{"compound": "alpha-alumina", "system": "magnesium–calcium defect pair (MgAl–CaAl), minimum-energy configuration at every charge state", "method": "DD-r²SCAN", "remark": "the pair may not be bound; not checked against measurements", "lowest principal value of the elastic dipole tensor for q = -2, E_F = E_VBM (positive = expansive) [eV]": 11.8, "second-largest principal value of the elastic dipole tensor P_ij at q = -2 with the Fermi level at the valence band edge (positive sign for expansion) [eV]": 38.9, "elastic dipole tensor, max. principal value (q = -2, E_F at VBM, > 0 for expansion) [eV]": 40.9}
{"compound": "monoclinic HfO2", "space_group": "P21/c", "system": "Sr on Hf's site next to interstitial Cu, in its lowest form at each charge", "method": "DD-r²SCAN", "remark": "the supercell may bias an open shell's anisotropy; not checked against measurements", "minimum principal component of the elastic dipole tensor for q = 0 (positive = expansive) [eV]": 18.7, "median of the three elastic dipole tensor eigenvalues for the defect with charge 0 (positive when the crystal tends to expand) [eV]": 23.7, "maximum eigenvalue of the elastic dipole tensor P_ij for q = 0 (positive = expansive) [eV]": 35.9}
{"compound": "zinc-blende GaSb", "space_group": "F-43m", "system": "Be on Ga's site next to a vacancy of Sb, in its lowest form at each charge", "method": "r²SCAN", "remark": "not checked against measurements", "lowest principal value of the elastic dipole tensor for q = +2, E_F = E_VBM (positive = expansive) [eV]": 5.1, "second-largest principal value of the elastic dipole tensor P_ij at q = +2 with the Fermi level at the valence band edge (positive sign for expansion) [eV]": 5.1, "elastic dipole tensor, max. principal value (q = +2, E_F at VBM, > 0 for expansion) [eV]": 6.0}
{"compound": "bixbyite scandium oxide", "system": "zirconium–zirconium defect pair (ZrSc–ZrSc), minimum-energy configuration at every charge state", "method": "r²SCAN", "remark": "the pair may not be bound; not checked against measurements", "lowest principal value of the elastic dipole tensor for q = +2, E_F = E_VBM (positive = expansive) [eV]": 5.1, "second-largest principal value of the elastic dipole tensor P_ij at q = +2 with the Fermi level at the valence band edge (positive sign for expansion) [eV]": 5.3, "elastic dipole tensor, max. principal value (q = +2, E_F at VBM, > 0 for expansion) [eV]": 5.6}